With r2SCAN meta-GGA, we obtain for the (100) surface of V5Al3 (space group I-4m2) (9.2 Å film) a work function of 4.53 eV.
With r²SCAN+SOC, we obtain for the (100) face of Sn3Si6C (space group Imm2) (film 7.8 angstroms in thickness) a work function of 4.52 eV.
Calculations on the (100) face of Ni2Co3Fe2 (space group C2/m) (film 7.7 angstroms in thickness) with TM yield a work function of 4.22 eV.
With WC, we obtain for the (001) face of TaHf4N4 (space group I4/m) (film 9.1 angstroms in thickness) a work function of 2.57 eV.
With r²SCAN+SOC, we obtain for the (010) face of Mo6W3Nb (space group P21/m) (film 8.9 angstroms in thickness) a work function of 4.65 eV.
With r²SCAN+rVV10, we obtain for the (10-11) face of Cr6ZrGe6 (space group P6/mmm) (film 11.5 angstroms in thickness) a work function of 4.71 eV.
With r²SCAN+SOC, we obtain for the (010) surface of Hf3Pt2PdZnIn2 (space group Amm2) (12.9 Å film) a work function of 4.31 eV.
With TM, we obtain for the (110) face of IrYGe (space group Pnma) (film 7.2 angstroms in thickness) a work function of 3.82 eV.